Calculated properties

compound & symmetry & method & remark & result \\
\hline
BP (dopant: Be, doping density: 10^17/cm³, growth: 1100 °C at anion share 0.5) & - & VASP (PBEsol with hybrid band edges) & - & decimal logarithm of the hole number density per cubic centimetre 16.93 \\
Lu2 Se3 & Fddd & r²SCAN+rVV10 & - & V/N 26.5 Å³ per atom \\
WSe2, doped with 10^20.6 cm⁻³ Nb, grown at 1100 °C with anion share 0.62 & - & HSE06 defect energies in mass action & - & decimal logarithm of the hole number density per cubic centimetre 20.60; log10 concentration at the solubility limit (at./cm³) 21.03; supersaturation of the dopant -0.291 eV \\
Si–Si dimer with H3C on the left atom and F on the right & - & GGA-PBE & - & ΔE(strain + steric) 0.17 eV per dimer; ionisation energy I 4.78 eV \\
ZnTe, doped with 10^20.2 cm⁻³ P and 10^17 cm⁻³ Cl, grown at 400 °C with anion share 0.3 & - & VASP (PBEsol) & in holes, at the solubility limit & log10 of the maximum achievable doping in cm⁻³ 19.13 \\
fourfold-coordinated vacancy in Y2O3 at Δμ(O) = −4 eV & - & our DFT code (r²SCAN, Freysoldt) & - & energy depth of the first captured electron 2.44 eV; defect relaxation energy for the first captured electron 0.899 eV; correlation energy U of the defect center 1.14 eV; E_binding 0.000 eV \\
Pb1 Rh2 Th2 & Cmmm & r2SCAN meta-GGA & - & density ρ 11.98 g/cc; E_coh 5.97 eV per atom; density of states at the Fermi energy 0.501 per eV per atom \\
LuZrF7 & P-421m & the learned potential PET-MAD, at its own relaxed structure and not DFT's & - & MLIP-relaxed volume 15.05 Å³ per atom; MLIP formation energy of the MLIP-relaxed structure -4.166 eV per atom; energy above the convex hull after relaxation with a machine-learned potential alone 49 meV atom⁻¹ \\